OH-terminated disordered RuO2 layer on Ru(0001) at 3.8 OH/nm², modelling native ruthenium oxide, reaction O-H* + HfCp(OMe)3 → O-Hf(OMe)3* + CpH (HfCp(OMe)3 = (cyclopentadienyl)trimethoxohafnium), lateral cell area: 1.57 nm²
functional: r2SCAN+rVV10
remark: one patch of a glass that a learned potential made
Bader charge of the reacting H atom at the transition state: 0.33 e
Bader charge of the reacting Hf atom at the transition state: 2.55 e

OH-terminated amorphous HfO2 (6.7 OH nm⁻²), reaction O-H* + HfCl4 → O-HfCl3* + HCl at a full inhibitor layer of imidazole (bound by imidazole + OH* → C3H3N2* + H2O; 3.3 per nm²), lateral cell area: 1.19 nm²
functional: r2SCAN+rVV10
remark: an unconfirmed saddle; one patch of a glass that a learned potential made
Bader charge of the reacting H atom at the transition state: 0.43 e
Bader charge of the reacting Hf atom at the transition state: 2.55 e
Bader charge of the reacting Cl atom at the transition state: -0.49 e